compound  symmetry  theory  result
I6 Mn1 Zr1  P-31c  r²SCAN+U+rVV10  mean Bader charge (Mn) 1.21 e; mean Bader charge (Zr) 2.04 e; mean Bader charge (I) -0.54 e
C15H15O2RuS  P-1  r²SCAN+rVV10  mean Bader charge (Ru) 0.78 e; mean Bader charge (H) 0.05 e; mean Bader charge (C) 0.05 e; mean Bader charge (O) -1.21 e; mean Bader charge (S) 0.20 e
Ca1 Fe1 In1 O4  Cmcm  r²SCAN+U  mean Bader charge (Ca) 1.61 e; mean Bader charge (Fe) 1.79 e; mean Bader charge (In) 1.84 e; mean Bader charge (O) -1.31 e
K3NaU3S8  R-3m  r²SCAN+rVV10  mean Bader charge (K) 0.82 e; mean Bader charge (Na) 0.86 e; mean Bader charge (U) 2.10 e; mean Bader charge (S) -1.20 e
half-Heusler ZrRuTe  -  r2SCAN  mean Bader charge (Zr) 1.55 e; mean Bader charge (Ru) -1.05 e; mean Bader charge (Te) -0.50 e
Y2Rh5Ga2Bi  P4/mbm  r2SCAN  mean Bader charge (Y) 1.75 e; mean Bader charge (Rh) -0.82 e; mean Bader charge (Ga) 0.22 e; mean Bader charge (Bi) 0.17 e
Ca3 Ga2 Pd1  Pnma  r2SCAN  mean Bader charge (Ca) 1.34 e; mean Bader charge (Pd) -1.44 e; mean Bader charge (Ga) -1.28 e
Ga1 Mg14 Si1  Amm2  r2SCAN  mean Bader charge (Ga) -2.65 e; mean Bader charge (Si) -3.06 e
Na3 O3 S1 V1  R3c  r2SCAN  mean Bader charge (Na) 0.88 e; mean Bader charge (V) 2.08 e; mean Bader charge (O) -1.17 e; mean Bader charge (S) -1.23 e
Ga1 La2 Pt3 Sn4  P-4m2  r2SCAN  mean Bader charge (La) 1.60 e; mean Bader charge (Pt) -1.45 e; mean Bader charge (Ga) -0.19 e; mean Bader charge (Sn) 0.34 e
Pd2 Sr1 Ti1  P4/mmm  r2SCAN  mean Bader charge (Sr) 1.23 e; mean Bader charge (Ti) 1.49 e; mean Bader charge (Pd) -1.36 e
Ge1 Sb1 Zr1  P4/nmm  r2SCAN  mean Bader charge (Zr) 1.47 e; mean Bader charge (Ge) -0.63 e; mean Bader charge (Sb) -0.83 e
La4GeS2  Cmcm  r²SCAN+rVV10  mean Bader charge (La) 1.30 e; mean Bader charge (Ge) -1.99 e; mean Bader charge (S) -1.60 e
Ce1 Ga1 Te2  P2_1/m  r²SCAN+rVV10  mean Bader charge (Ce) 1.61 e; mean Bader charge (Ga) 0.28 e; mean Bader charge (Te) -0.95 e
C8H4ClNO2Te  P2_1/c  r²SCAN+rVV10  mean Bader charge (C) 0.15 e; mean Bader charge (H) 0.12 e; mean Bader charge (O) -0.91 e; mean Bader charge (N) -0.40 e; mean Bader charge (Te) 1.18 e; mean Bader charge (Cl) -0.61 e
Heusler Cu2TiIn  -  r2SCAN  mean Bader charge (Cu) -0.65 e; mean Bader charge (Ti) 1.31 e; mean Bader charge (In) -0.01 e
Ce2 Na3 Se6 Y1  C2/m  r²SCAN+rVV10  mean Bader charge (Na) 0.86 e; mean Bader charge (Ce) 1.80 e; mean Bader charge (Y) 1.97 e; mean Bader charge (Se) -1.36 e
Ce1 Gd1 S2 Se4  Amm2  r²SCAN+rVV10  mean Bader charge (Ce) 1.82 e; mean Bader charge (Gd) 1.86 e; mean Bader charge (Se) -0.30 e; mean Bader charge (S) -1.24 e
Al8 Ca3 La1  R3m  r2SCAN  mean Bader charge (Ca) 1.27 e; mean Bader charge (La) 1.09 e; mean Bader charge (Al) -0.61 e
Ca2 P2 Pt1  C2/m  r2SCAN  mean Bader charge (Ca) 1.44 e; mean Bader charge (Pt) -0.96 e; mean Bader charge (P) -0.96 e
Ba3Au2Ge2  Immm  r2SCAN  mean Bader charge (Ba) 1.26 e; mean Bader charge (Au) -1.20 e; mean Bader charge (Ge) -0.69 e
Ir3 La2 P4 Rh1  P-4m2  r2SCAN  mean Bader charge (La) 1.60 e; mean Bader charge (Rh) -0.23 e; mean Bader charge (Ir) -0.62 e; mean Bader charge (P) -0.28 e
Au6In  P4/mmm  r2SCAN  mean Bader charge (Au) -0.16 e; mean Bader charge (In) 0.95 e
LaY2Ni4Al2  C2/m  r2SCAN  mean Bader charge (La) 1.35 e; mean Bader charge (Y) 1.52 e; mean Bader charge (Ni) -1.54 e; mean Bader charge (Al) 0.88 e
Ag2 Pt2 Sr5  Cmce  r2SCAN  mean Bader charge (Sr) 1.29 e; mean Bader charge (Pt) -1.84 e; mean Bader charge (Ag) -1.38 e
Al3 Sr1  P6_3/mmc  r2SCAN  mean Bader charge (Sr) 1.30 e; mean Bader charge (Al) -0.43 e
Au1 Ca6 Ir2  Immm  r2SCAN  mean Bader charge (Ca) 1.18 e; mean Bader charge (Ir) -2.51 e; mean Bader charge (Au) -2.08 e
Al2 Au1 Co1  P4/mmm  r2SCAN  mean Bader charge (Co) -1.83 e; mean Bader charge (Au) -1.80 e; mean Bader charge (Al) 1.82 e
LuCo2CmO6  Pmc2_1  r²SCAN+U  mean Bader charge (Lu) 2.23 e; mean Bader charge (Co) 1.53 e; mean Bader charge (Cm) 2.12 e; mean Bader charge (O) -1.23 e
Co1 Cr1 Ti1  Imma  r2SCAN  mean Bader charge (Ti) 1.31 e; mean Bader charge (Cr) -0.17 e; mean Bader charge (Co) -1.13 e
filled skutterudite BaRu4P12  -  r2SCAN  mean Bader charge (Ba) 1.29 e; mean Bader charge (Ru) 0.09 e; mean Bader charge (P) -0.14 e
Bi3 Se4  C2/m  r²SCAN+rVV10  mean Bader charge (Bi) 1.02 e; mean Bader charge (Se) -0.76 e